First-principles data

[r2SCAN] Rb2KTeH (P4/mmm, No. 123): CBM effective mass = 0.45 m_0
[HISS] Ca2PtAu (P4/mmm): mean magnitude of the group velocity on the Fermi surface = 8.741 10⁵ m/s
[AM05] Nb2MoRu (Fm-3m, No. 225): volume = 15.8 Å^3/atom
[LDA] ScGaAl2N4 (P-42m, No. 111): harmonic mean of the directional hole effective masses = 2.762 m_0
[PBEsol+DMFT] NbAu (Cmme, No. 67): maximum PM-phase persistent d-shell moment = 0.065 μB, largest equal-time local magnetic moment of any d shell = 1.742 μB, effective mass enhancement = 1.084
[OFR2] Ti2TaNbC4 (P2/m, No. 10): volume = 10.6 Å^3/atom
[PBEsol] Zn2Si (Fm-3m, No. 225): lowest Γ-point phonon frequency excluding acoustic modes (imaginary reported as negative) = 137.7 cm⁻¹
[HSE12] Hf2N2Se (P63/mmc, No. 194): theoretical minimum direct band gap = 3.114 eV
[LDA+U] CuAl2AsTe2 (I-4m2, No. 119): volume = 25.0 Å^3/atom
[SCAN+rVV10] RbNa2TaSe4 (I-42m): theoretical band gap = 2.34 eV
[r2SCAN] PdPt2Bi2 (R-3m, No. 166), -2% (0001) biaxial strain: volume = 21.0 Å^3/atom
[EAM (force field)] Ag2PdPt5 (Amm2, No. 38): transverse wave speed cT in a polycrystalline solid = 1.805 km s⁻¹, Debye temperature derived from elastic moduli = 245.2 K